{"formula": "VFeSb", "sg": "P63/mmc", "xc": "DFT-LDA", "remark": "doubtful", "largest on-site spin moment [μB]": 0.020}
{"formula": "Ba2ZrTiO6", "sg": "Fm-3m", "case": "point defect La_Zr, 1/4 substitution", "xc": "DFT (PBEsol)", "largest on-site spin moment [μB]": 0.098}
{"formula": "delafossite YCuO2", "sg": "R-3m", "case": "point defect Rh_Cu, 14.3% Rh doping", "xc": "HSE06 hybrid DFT", "remark": "doubtful: differences from other cells or methods may come from unequal k-meshes, smearings or other settings", "largest on-site spin moment [μB]": 1.414}
{"formula": "CsVS2(001)", "sg": "C2/c", "case": "thickness t = 10.3 Å", "xc": "r²SCAN+SOC", "largest on-site spin moment [μB]": 2.054, "maximum absolute local orbital moment [μB]": 0.027}
{"formula": "NiAlS2", "sg": "I-42d", "case": "(110) surface, 7.3 Å film", "xc": "HSE06 hybrid DFT", "largest on-site spin moment [μB]": 0.977}
{"formula": "Sr2CuGe2O7(100)", "sg": "P-421m", "case": "thickness t = 12.4 Å", "xc": "DFT (PBEsol)", "largest on-site spin moment [μB]": 0.560}
{"formula": "Li2MnTeO6", "sg": "C2", "case": "(100) surface, 4.7 Å film", "xc": "HISS", "largest on-site spin moment [μB]": 2.572}
{"formula": "SrTiVO5", "sg": "C2/c", "xc": "HSE06 hybrid DFT", "remark": "doubtful: differences from other cells or methods may come from unequal k-meshes, smearings or other settings", "largest on-site spin moment [μB]": 0.771}